Computed values

Ir2Gd in Fd-3m; revPBE+D3; μ_spin(Gd) 6.98 μ_B
Gd2O3 in Ia-3; LAK; μ_spin(Gd) 6.92 μ_B
Gd2Ba3P4S16 in Pbcn; revPBE+D3; μ_spin(Gd) 6.89 μ_B
half-Heusler BiPdGd; vdW-DF3-opt2; μ_spin(Gd) 6.95 μ_B
Gd-211 (Gd211); r2SCANh; μ_spin(Gd) 6.89 μ_B; μ_spin(Cu) 0.68 μ_B
GdPt in Pnma; RPBE; μ_spin(Gd) 6.97 μ_B
GdIn3 in Pm-3m; optB88-vdW; μ_spin(Gd) 7.00 μ_B
Gd3Ga5O12 in Ia-3d; revPBE+D3; μ_spin(Gd) 6.83 μ_B
ZnGdCsTe3 in Cmcm; PBEsol; μ_spin(Gd) 6.90 μ_B
barium gadolinium niobate double perovskite in I4/m; r2SCAN+D3; μ_spin(Gd) 6.83 μ_B
GdRh in Pm-3m; optB86b-vdW; μ_spin(Gd) 6.95 μ_B; μ_spin(Rh) 0.07 μ_B
hcp gadolinium in P63/mmc; vdW-DF3-opt2; μ_spin(Gd) 7.21 μ_B; vs lab value: ordered moment = 6.44 μB (single crystal, for Gd, local 4f moment by spin density integration, below saturation at unstated measurement temperature, excludes conduction electron polarization, polarized neutron diffraction)
InGdBa2Te5 in Cmc21; PBE; μ_spin(Gd) 6.90 μ_B
GdAgGe in P-62m; BEEF-vdW; μ_spin(Gd) 6.95 μ_B
InGdBa2Se5 in Cmc21; LAK; μ_spin(Gd) 7.00 μ_B
GdNO5H2 in P21; HSE06; μ_spin(Gd) 6.90 μ_B
Ag2Gd in I4/mmm; PBEsol; μ_spin(Gd) 7.00 μ_B
GdVO4 in I41/amd; revPBE; μ_spin(Gd) 6.84 μ_B
GdK3F6 in P21/c; HSE06+D3; μ_spin(Gd) 6.84 μ_B
GdScO3 (gadolinium scandate) in Pnma; r2SCAN+D4; μ_spin(Gd) 6.85 μ_B
GdPt2 in Fd-3m; r2SCAN0; μ_spin(Gd) 7.15 μ_B
C15 GdFe2 in Fd-3m; rVV10; μ_spin(Gd) 7.27 μ_B; μ_spin(Fe) 1.91 μ_B
GaGd4SbS9 in Aea2; r2SCAN+D3; μ_spin(Gd) 6.97 μ_B
Ca4GdO(BO3)3 (GdCOB) in Cm; BEEF-vdW; μ_spin(Gd) 6.81 μ_B